Computed values

hydroxylated α-cristobalite SiO₂(101) (single silanols, 4.9 OH/nm²), band of the bend of OH bonded to Hf (2 modes per cell) at the reacting site before the step Hf-O-H* + Hf(NMe2)4 → Hf-O-Hf(NMe2)3* + HNMe2 (earlier: HfCl4 binds at O-H and loses Cl as HCl, then H2O replaces the grafted group's Cl with OH, releasing HCl (three times)), 1.6 nm² surface cell / DFT-PBEsol (remark: not checked against measurements; less sure, as it couples to atoms that were held; rough, from few k-points) / sum of the two in-plane components of the infrared intensity per cell: 600 km/mol